| crystal | system | theory | remark | result |
|---|---|---|---|---|
| amorphous O-Te (33.3 at.% Te, balance O) | O-site vacancy (VO), arithmetic mean over sites | DFT (r2SCAN) | the same calculation in HSE06 failed its lab check; a learned potential made the glass | ε(+2/+1) − E_v 1.96 eV; ε(+1/0) − E_v 1.13 eV; ε(0/−1) − E_v 2.41 eV; ε(−1/−2) − E_v 1.64 eV; ε(+2/0) − E_v 1.55 eV; ε(0/−2) − E_v 2.03 eV |
| amorphous Ta0.5Ti0.3La0.2O2.15 | - | r2SCAN+rVV10 | a learned potential made the glass | harmonic c_V at 500 K 0.417 J g⁻¹ K⁻¹; harmonic c_V at 600 K 0.432 J g⁻¹ K⁻¹ |